Calculations on a substitutional Co atom in diamond-cubic germanium (space group Fd-3m, No. 227) (q = 0, S = 1/2, nearly C_3v, lattice parameters fixed at experimental values) with r2SCAN on HSE06 geometries (remark: may be spin-contaminated) yield a total spin population on the Co atoms of 1.67 electrons and a total spin population on the Ge atoms of -0.67 electrons.
With DD-PBE0 on HSE06 geometries, we obtain for a Co substitutional on Si in zincblende Si0.5Ge0.5 (space group F-43m, No. 216) (atomically ordered alloy, net charge -2, electron spin 3/2, point symmetry close to -43m) a total spin population on the Co atoms of 2.10 electrons, a total spin population on the Ge atoms of 0.50 electrons and a total spin population on the Si atoms of 0.40 electrons.
With DD-PBE0 on HSE06 geometries, we obtain for a Co substitutional on Hf in zircon-type hafnium orthosilicate (q = -2, S = 3/2, approximate Cs symmetry) a total spin population on the Co atoms of 2.81 electrons, a total spin population on the Hf atoms of 0.00 electrons, a total spin population on the O atoms of 0.17 electrons and a total spin population on the Si atoms of 0.01 electrons.